Within r²SCAN+SOC, Ga at the Ir position in A15 IrNb₃ (1 in 8) is found to have a substitution energy E_sub of 1.0 eV.
Within LDA, Ga at the Pb position (next to 3 S and 3 Se) in Pb₄S₂SeTe (R3̄m) (1 in 16) (remark: doubtful: it includes the strain energy of another functional's geometry) is found to have a substitution energy E_sub of 1.2 eV.